Calculated properties

| Crystal | Case | Functional | Remark | Result |
|---|---|---|---|---|
| reaction Ir(EtCp)(cod)(g) + 67/4 O2(g) → Ir(s) + 15 CO2(g) + 7 H2(g) + 7/2 H2O(g) | cod: 1,5-cyclooctadiene | r2SCAN+rVV10//rev-vdW-DF2 | this method missed its lab check, putting depositions too far uphill | electronic reaction energy -65.62 eV; reaction free energy with each gas at 1 bar (200 °C) -71.01 eV; reaction free energy with each gas at 1 bar (300 °C) -71.95 eV; reaction free energy with each gas at 1 bar (400 °C) -72.92 eV |
| PF3-covered Al-terminated RuAl(100) | 1.07 nm² cell | harmonic free energies on r2SCAN+rVV10//rev-vdW-DF2 | not checked against measurements; rough, and ignores reactions | equilibrium coverage (300 °C, under 10 Pa of PF3) 1.9 per nm²; equilibrium coverage (400 °C, under 10 Pa of PF3) 0.9 per nm² |